Computed values

pristine Ir(111), band of the antisymmetric C-H stretch of CH3 bonded to Pt (4 modes per cell) at the reacting site after the step Pt(MeCp)Me3 → Pt(MeCp)Me2* + Me*, 1.0 nm² cell by PBEsol (remark: not checked against measurements; other bonds also changed, which the equation doesn't show; the product may have lower forms) => surface-normal component of the infrared intensity per cell 16 km/mol
amorphous 2:1:3 indium-gallium-zinc oxide, O atom (bonded to 1 In, 1 Ga and 2 Zn; 2.86 Å from the defect) at an O vacancy holding two H (charge +2; as one H on metal and a hydroxyl; the missing O was bonded to 3 In and 1 Zn; nearest metals In at 2.0 Å, Zn at 2.3 Å, In at 2.4 Å, In at 2.8 Å and Zn at 2.8 Å) by LAK on r2SCAN geometries (remark: such values missed their lab check; a learned potential made the glass) => ¹⁷O NMR quadrupolar coupling parameter C_Q -1.77 MHz
the reaction SiH3CH3* → CH3* + SiH3* on Si-terminated NbSi2(10-12) precovered with 3.9 N(CH3)2 per nm², 1.53 nm² cell by RPBE//rev-vdW-DF2 (remark: the surface itself rearranges; the layer rearranges into a higher form than its reference, and a lower one may exist) => Ea,rev (from separately adsorbed products) 2.04 eV, transition-state energy relative to the gas-phase reactant 3.16 eV
second intermediate in the aqueous cleavage of the Si-N bond of Si(OSiH3)(NH2)2-NHSiH3 (a cluster model of silicon oxynitride) by two HF, 3 further explicit waters, etchant at 1 mol/L, its parts already together, associative path; at this point: adduct by B3LYP-D4/C-PCM => r(Si–N_leaving) 1.712 angstrom, length of the new Si-F bond 1.716 angstrom, ∠(new ligand–central atom–leaving group) 91 deg
monoclinic HfO2, Sc atom occupying a Hf lattice site neighboring a Ta atom occupying a Hf lattice site (ScHf–TaHf), in its lowest form at each charge by DD-r2SCAN (remark: the supercell may bias an open shell's anisotropy; not checked against measurements) => lowest principal value of the elastic dipole tensor for q = +1, EF = E_VBM (positive = expansive) -9.0 eV, intermediate principal value of the elastic dipole tensor (positive = expansive) for charge state +1, Fermi level at the VBM -3.4 eV, largest principal elastic dipole component, q = +1, Fermi level referenced to and set at the VBM (positive sign for lattice dilation) -2.0 eV
P segregated to the coincidence interface between W(001) and TiN(001), one solute atom per 0.80 nm², matched at 8:9 surface cells, rotated by 45°, TiN strained by -0.2% and -0.2% by RPBE (remark: the same calculation in r2SCAN missed its lab check; an idealized interface, with no sites tried inside the TiN) => ΔW_sep per solute atom (Rice-Wang), solute on the TiN fracture surface, negative for embrittlement 1.76 eV
Ti2N (P42/mnm, No. 136), Cl bound to the N vacancy, Cl next to 6 Ti, including the vacancy's formation, Cl taken from Cl2 gas, removed N referred to the pure element by RPBE on rescaled r2SCAN geometries (remark: not checked against measurements) => solution energy E_sol excluding zero-point energy 4.00 eV, solution energy including r2SCAN zero-point energy 4.06 eV
a shorted capacitor of wurtzite Al0.67Sc0.33N (0001) between Mo(110) electrodes, 8 cation planes thick, ordered alloy with zigzag chains of the rarer cation, bcc Mo strained to fit the film, abrupt single-domain model, with Hf in place of all the outermost cations at its top interface, polarized away from the top interface by RPBE on r2SCAN+rVV10 geometries (remark: not checked against measurements) => n-type Schottky barrier shift at the top interface with respect to the stoichiometric case -0.10 eV
the reaction TaF5* → TaF4* + F* on Al-terminated Al3Ta(110) precovered with 5.0 C2H5 per nm², 1.4 nm² cell by harmonic transition-state theory on rev-vdW-DF2 (remark: this method missed its lab check on clean surfaces' barriers; the layer rearranges into a higher form than its reference, and a lower one may exist; may be too fast, as any rise to the separated fragments isn't counted) => base-10 logarithm of the forward reaction rate constant in s⁻¹ at 200 °C 10.8, base-10 logarithm of the forward reaction rate constant in s⁻¹ at 300 °C 11.1, base-10 logarithm of the forward reaction rate constant in s⁻¹ at 400 °C 11.3, log10 of the reactive sticking coefficient at 300 °C, neglecting site blocking by the layer -1.4
ordered Sc0.125Al0.875N (Cm, No. 8), Au interstitial (Au_i), an ordered alloy by r²SCAN => net atomic charge of Au from Bader analysis, defect charge state +3 0.57 e, net atomic charge of Au from Bader analysis, defect charge state +1 -0.22 e, net atomic charge of Au from Bader analysis, defect charge state -1 -1.14 e, net atomic charge of Au from Bader analysis, defect charge state -2 -1.53 e
amorphous phosphosilicate with a 1:8 phosphorus-to-silicon atom ratio (represented by Si32P4O74), reaction P=O + H2 → P(H)-OH of one molecule with one P=O bond, at one 1.45 Å bond picked for a low transition state, with the attacked P bonded to 4 O, and the double bond's O to 1 P by rev-vdW-DF2 on r2SCAN+rVV10 geometries (remark: the same calculation in r2SCAN+rVV10 missed its lab check on reaction energies; the glass is a bond-switching model) => ΔE_rxn (vs. free molecule + empty glass, negative = favourable) 0.52 eV
amorphous In-Ga oxide (In:Ga = 1:5), Ga atom (bonded to 4 O; 3.91 Å from the defect) at an O vacancy (charge +2; the missing O was bonded to 1 In and 2 Ga; nearest metals Ga at 2.5 Å, In at 2.7 Å, In at 3.4 Å, Ga at 3.6 Å and Ga at 3.7 Å) by r²SCAN (remark: such values missed their lab check; a learned potential made the glass; includes a lasting rearrangement of the glass) => gallium-71 quadrupolar coupling C_Q 22.5 MHz, asymmetry parameter η of the electric field gradient tensor 0.75
amorphous Ga-Zn oxide (Ga:Zn = 1:2), O atom (neighbours Zn at 1.97 Å (which has 4 O), Zn at 1.97 Å (4 O), Zn at 1.98 Å (4 O), Zn at 2.25 Å (4 O); 2.31 Å from the defect) at an O vacancy (charge 0; the missing O was bonded to 4 Zn; nearest metals Zn at 1.7 Å, Zn at 1.8 Å, Zn at 2.0 Å, Zn at 3.1 Å and Zn at 3.3 Å) by HSE06 ΔSCF on r2SCAN geometries (remark: not checked against measurements; a learned potential made the glass) => O 1s chemical shift in binding energy, referenced to the average of all O sites in the defect-free film -0.84 eV
non-crystalline Ga-Zn oxide of metal composition Ga:Zn = 5:1, O atom (bonded to 3 Ga; to 4 Ga without the defect; 2.88 Å from the defect) at an O vacancy with one H 3.9 Å away (charge -1; as H on metal; the missing O was bonded to 2 Ga and 2 Zn; the metals nearest to the vacant site are Ga at 1.4 Å, Ga at 1.7 Å, Ga at 2.1 Å, Ga at 3.0 Å and Ga at 3.6 Å) by HSE06 on r2SCAN geometries (remark: such values missed their lab check; a learned potential made the glass; metals trap two of the electrons) => ¹⁷O NMR quadrupolar coupling parameter C_Q 4.79 MHz
single H atom bound to the Ni/Si-terminated NiSi(111) slab already bearing 6.0 I adatoms per nm², 1.16 nm² cell by rev-vdW-DF2 => q_Bader(ads) -0.62 e, adsorption-induced work function shift Δφ 0.17 eV, highest unscaled harmonic adsorbate frequency ω_max 2098 1/cm
cleavage of the Si–O bond by aqueous HF2⁻ in the Si(OSiH3)(OH)2-OSiH3 cluster model of SiO2, no further explicit waters, etchant at 1 mol/L, associative path by ωB97M-V/SMD//B3LYP-D4 (remark: this method missed its lab check; with so few waters the barrier may be far off) => maximum Gibbs energy rise from the reactants or any minimum to a later transition state at 25 °C 36.7 kJ/mol, per-bond log10 TST rate (rate in s⁻¹) for 1 M etchant at T = 25 °C 6.4, common logarithm of the per-bond second-order rate constant k2 in L mol⁻¹ s⁻¹ (Eyring theory, 25 °C, infinite dilution) 7.3
Si (Fd-3m, No. 227), Ca interstitial at the interstitial-type Frank partial dislocation, Burgers vector 1/3⟨111⟩, line along ⟨110⟩, fault plane (111), core structure: 5/7 ring, with every atom fourfold, one defect per 15.4 Å of line by r²SCAN (remark: this method missed its lab check) => segregation energy to the dislocation with EF at VBM + 0.16 eV, sign chosen so that positive means attraction 1.95 eV, segregation energy to the dislocation with EF at VBM + 0.42 eV, sign chosen so that positive means attraction 2.08 eV
rutile GeO2, N atom occupying an O lattice site neighboring a Si atom occupying a Ge lattice site (NO–SiGe), charge 0, spin 1/2, about C2v symmetry, nucleus: Ge with 6 O at 1.88 to 1.93 Å, 4.41 Å from the atom with the most spin by HSE06 => CQ(⁷³Ge) 17.6 MHz, ηQ 0.70, atomic spin population (Voronoi partitioning) -0.001 electrons
gas-phase protonolysis TS for Ti(OH)Br3 + H2O → Ti(OH)2Br2 + HBr, singlet path by ωB97X-D3(BJ) => breaking Ti–Br bond length 3.01 angstrom, breaking-bond Ti-Br MBO 0.36, breaking H–O bond length 1.30 angstrom, breaking-bond H-O MBO 0.30, bond-forming Ti···O distance 1.90 angstrom, Mayer bond order of the forming Ti-O bond 0.77
bare GaN(10-10), N atom (bonded to 2 H and N, and to Ga of the surface; donating an H bond to N; one of 2 alike) of intact adsorbed N2H4, coverage 1.01 per nm² by PBEsol ΔSCF on r2SCAN+rVV10 geometries (remark: not checked against measurements) => N 1s core-level shift with respect to N bound to 2 H and another N in gaseous N2H4 0.43 eV
Cl/Cu(110) at a coverage of 11.2 atoms/nm², recoil ejection of Cu from the surface, kick along the outward normal to the Cu atom, which has 3 Cu-Cu and 3 Cu-Cl bonds to the surface and lies 0.84 Å below the highest atom, 0.72 nm² cell at 0 K, one trajectory after a recoil of 4.862 eV, the departing fragment being the kicked atoms with any ligands that hung on them, less any that have broken away by r2SCAN molecular dynamics => out-of-plane kinetic energy of the departing fragment at 14.69 fs 4.54 eV, out-of-plane kinetic energy of the departing fragment at 27.08 fs 3.99 eV, out-of-plane kinetic energy of the departing fragment at 43.12 fs 3.19 eV, out-of-plane kinetic energy of the departing fragment at 61.64 fs 2.20 eV, out-of-plane kinetic energy of the departing fragment at 80.74 fs 1.31 eV, out-of-plane kinetic energy of the departing fragment at 116.18 fs 0.30 eV
amorphous InGaZnO4 cooled from the melt at 3 K/ps, Zn atom (neighbours O at 1.97, 2.03 and 2.05 Å; H at 1.62 Å; nearest metal Zn at 2.77 Å; 1.62 Å from the defect) at an O vacancy with one H 2.2 Å away (charge -1; as H on metal; the missing O was bonded to 2 Ga and 1 Zn; the metals nearest to the vacant site are Ga at 1.6 Å, Ga at 1.6 Å, Zn at 2.1 Å, Ga at 3.2 Å and Zn at 3.4 Å) by r²SCAN (remark: such values missed their lab check; a learned potential made the glass; metals trap two of the electrons, and in HSE06 such forms are almost never as stable as charge +1) => ⁶⁷Zn NMR quadrupolar coupling parameter C_Q -22.2 MHz, asymmetry parameter η of the electric field gradient tensor 0.69
CHCHCHCHCHC(ads) → CCHCHCHCHC(ads) + H(ads) on RuAl(110) with mixed Al/Ru termination by harmonic transition-state theory on r2SCAN+rVV10//rev-vdW-DF2 (remark: the same calculation in rev-vdW-DF2 missed its lab check on barriers; the slab's lower magnetic state isn't used) => base-10 logarithm of the forward reaction rate constant in s⁻¹ at 200 °C 10.9, base-10 logarithm of the forward reaction rate constant in s⁻¹ at 300 °C 11.4, base-10 logarithm of the forward reaction rate constant in s⁻¹ at 400 °C 11.8, log10 of the site-normalized backward rate constant in s⁻¹ at unit coverages, 300 °C 6.1
interstitial N impurity in the subsurface of Mo(321) (stepped), the most weakly bound atom of an adsorbed layer of 10.8 N atoms/nm² (6 per cell), with the others left on the surface, most stable site 2.15 to 4.3 Å deep by rev-vdW-DF2 (remark: a whole plane shifted sideways, so it may depend on the slab's size) => vertical position of N above the clean surface's outermost atoms -3.44 angstrom, shortest N–Mo distance 1.98 angstrom, minimum separation between this N and the remaining N adatoms 4.62 angstrom, Bader charge on N -1.45 e
amorphous 10:1:1 indium-gallium-zinc oxide, In atom (bonded to 5 O; to 6 O without the defect; 2.91 Å from the defect) at an O vacancy (charge 0; the missing O was bonded to 4 In; nearest metals In at 1.7 Å, In at 2.0 Å, In at 2.5 Å, In at 2.9 Å and Zn at 3.7 Å) by r²SCAN (remark: not checked against measurements; a learned potential made the glass; with the core hole its sign may differ) => ΔEB(In 1s, initial state) with respect to the pristine-film In average 0.24 eV, defect-induced initial-state shift in the In 1s binding energy of the same atom -0.16 eV
Ga-doped tetragonal (P42/nmc) Hf0.5Zr0.5O2 with Ga on 12.5% of cation sites and compensating vacancies on 3.12% of O sites, clamped to the polar phase's (111) plane at +2% biaxial strain, in its own lowest orientation, one quasi-random Hf14Zr14Ga4O62 cell by r2SCAN+rVV10 (remark: this method missed its lab check; the polar phase is strongly distorted; the tetragonal cell is distorted, and is tetragonal only on average) => energy difference from the polar Pca2_1 film, E − E_film(Pca2_1) -27.0 meV per formula unit
α-cristobalite SiO2(101) at a single-silanol coverage of 4.9 groups/nm², etch step (*O)Si(CH3)3 + HF(g) + H2O(g) → *OH + H2O(g) + SiF(CH3)3(g) (HF breaking the last Si-O back bond, with H2O as the proton's relay), 1.63 nm² cell by r2SCAN+rVV10 (remark: charges from the smooth valence density) => partial charge (Bader) on the reacting silicon at the transition state 2.91 e, partial charge (Bader) on the reacting fluorine at the transition state -0.84 e
amorphous Ta2O5 between TiN(001) electrodes with 5.2 more O per nm², N atom (bonded to 6 Ti at 2.08 to 2.30 Å; 2.9 Å from the defect's centre; 2.1 Å into the electrode from the electrode's outer plane) at an N vacancy (in the electrode's outer plane) in a stack by r²SCAN (remark: one small model of the interface) => ground-state net Bader charge on the nitrogen atom -1.82 e
alpha-Al2O3 (R-3c), Ga on Al's site next to interstitial Cu, charge 0, spin 1/2, about C3 symmetry, nucleus: Al with 6 O at 1.84 to 1.99 Å, 3.35 Å from the atom with the most spin, mean of 3 alike by r2SCAN on HSE06 geometries (remark: this charge is never the stable one; the isotropic part lacks core polarization) => a_iso(²⁷Al) 4.81 MHz, b(²⁷Al) = (A∥ − A_iso)/2 0.32 MHz
[ReO3(C2HO4)(H2O)2] in aqueous solution, distorted octahedral, singlet, ligand bound by 1 carboxyl O, protonated at carboxyl O; ligand, in any protonation state: oxalate by B3LYP-D4/C-PCM with no outer waters => largest harmonic wavenumber 3785 1/cm
sinoite (Si2N2O), Co atom occupying a Si lattice site (CoSi), charge -1, spin 2, about C1 symmetry, nucleus: Si with 1 O at 1.63 Å and 3 N at 1.68 to 1.73 Å, 3.01 Å from the atom with the most spin by r2SCAN on HSE06 geometries => atomic spin population (Voronoi partitioning) 0.010 electrons
dissociation of adsorbed SiH2I2 into adsorbed SiH2I and I on the O-covered, Si-terminated Mo3Si(110) surface (17.0 O nm⁻²), 1.35 nm² cell by harmonic transition-state theory on r2SCAN+rVV10//rev-vdW-DF2 (remark: the same calculation in rev-vdW-DF2 missed its lab check on clean surfaces' barriers; the layer has a lower arrangement that the search missed; the surface itself rearranges; counts from the reactant's rearranged layer; the top may be too high, as its layer is in a higher form than the reactant's; the search may have missed a lower arrangement of the layer; may include a further rebuilding of the surface; any barrier to entering the layer is left out; only an estimate, as no saddle converged) => log10 of the reactive sticking coefficient at 300 °C, neglecting site blocking by the layer -1.1